Computed values

According to PBE, NbTaO5 (space group Pm, #6) (under uniaxial strain of -1.5% in the [100] direction) (remark: doubtful) has a directional harmonic mean hole mass ⟨1/mh*⟩⁻¹ of 2.208 m_0.

At the LDA level, TiSiO4 (space group I-4, #82) shows a directional harmonic mean hole mass ⟨1/mh*⟩⁻¹ of 1.619 m_0.

According to LDA, NiCoGeSi (space group Pm, #6) ((001) plane strained biaxially by +2%) has a cell volume per atom of 12.2 Å^3/atom.

At the LDA level, SnTiPbSrO6 (space group Pmm2, #25) ((001) plane strained biaxially by -1.5%) shows a longest center-to-vertex distance in the Sr coordination polyhedron of 3.000 Å and a lattice strain perpendicular to the (001) planes of 1.425 %.

At the PBEsol level, zinc-blende Sn0.5Ge0.5 (remark: without LO-TO splitting) shows a top zone-centre optical mode of 228 cm-1.

According to PW91, AlAgTe2 (space group P-3m1, #164) ((0001) plane strained biaxially by -1.5%) has an electronic density of states near the Fermi level (within about 0.2 eV) of 0.178 states/eV per atom, an average vF of 5.164 10⁵ m/s, an energy difference ΔE with respect to the unstrained lattice of 3.226 meV atom⁻¹ and a ⟨σ∥⟩ (tension positive) of -1.339 GPa.

At the non-SCC DFTB (tight binding) level, α-quartz SiO2 (under uniaxial strain of -3.6% in the [0001] direction) shows an energy difference ΔE with respect to the unstrained lattice of 3.577 meV atom⁻¹ and a uniaxial stress (tension positive) of -2.636 GPa.

At the PBE level, K2GeBr6 (space group P4/mnc, #128) shows an E_f of -1.16 eV per atom.

According to SevenNet-l3i5 (machine-learned potential), ordered Ge0.5Sn1.5SiN4 (space group C2, #5) has a Hill shear modulus of 64.35 GPa and a Young's modulus (Voigt–Reuss–Hill average) of 168.9 GPa.

At the LDA level, VO2 (space group P42/mnm, #136) (fixed NbO2 cell) shows an electronic density of states near the Fermi level (within about 0.2 eV) of 0.734 states/eV per atom, a spin polarization P close to the Fermi level of 98.37 % and a largest local spin magnetic moment μ_spin of 1.074 μB.

At the PBEsol level, ordered K0.5Na0.5I (space group R-3m, #166) ((0001) plane strained biaxially by -3%) (remark: without LO-TO splitting) shows a top zone-centre optical mode of 160 cm-1.

At the PBE level, Rb2ClBr (space group P4mm) shows a directional harmonic mean hole mass ⟨1/mh*⟩⁻¹ of 1.529 m_0.

At the PBE level, ordered Na0.8Li0.2F (space group I4/mmm, #139) shows an E_f of -2.72 eV per atom.

At the PET-MAD-S 1.6 (machine-learned potential) level, ordered Ta0.5Nb0.5N (space group C2, #5) ((010) plane strained biaxially by -1%) shows an energy difference ΔE with respect to the unstrained lattice of 4.164 meV atom⁻¹ and a ⟨σ∥⟩ (tension positive) of -5.836 GPa.

According to PBE+D3(BJ), Zn2Cl3Br (space group P3m1) (remark: without LO-TO splitting) has a top zone-centre optical mode of 267 cm-1.

According to PBE, ordered AlAs0.5P0.5 (space group P-4m2, #115) (under uniaxial strain of -0.5% in the [110] direction) has a cell volume per atom of 22.1 Å^3/atom.

According to r2SCAN, BaAl2HfO6 (space group Imm2) has a me* of 1.53 m_0.

According to LDA, Pb3Si4C3Ge4 (space group R3m, #160) has a calculated band gap of 0.00 eV.

According to PBEsol, TaO2F (space group P42/mmc) (-1.6% biaxial strain in the (100) plane) has a unit-cell edge length c of 7.596 Å, a ρ of 6.605 g/cm3, an average nearest-neighbor distance of 1.929 Å, a d_min(Ta–first shell) of 1.898 Å, a longest center-to-vertex distance in the Ta coordination polyhedron of 1.977 Å and a lattice strain perpendicular to the (100) planes of 0.201 %.

According to PBE, PdCo2Fe (space group P2/m, #10) has a net magnetization of 1.61 μB per atom.

At the PBE level, Zn3Cd3MgO7 (space group Cm, #8) (under uniaxial strain of +0.8% in the [001] direction) shows a longest center-to-vertex distance in the Zn coordination polyhedron of 2.028 Å and an avg. transverse strain εT of -0.252 %.

According to PBE, Ti2LaKO6 (space group Pmm2, #25) (under uniaxial strain of +2.4% in the [001] direction) has a calculated lowest direct bandgap of 2.578 eV.

According to revTPSS, Hg2TeO3 (space group Pma2) has a directional harmonic mean hole mass ⟨1/mh*⟩⁻¹ of 0.758 m_0.

At the PBEsol level, KLaO2 (space group R-3m) (on the lattice of KGdO2) shows an average nearest-neighbor distance of 2.465 Å and a mean distance d_avg of the 6 nearest atoms from the La site of 2.379 Å.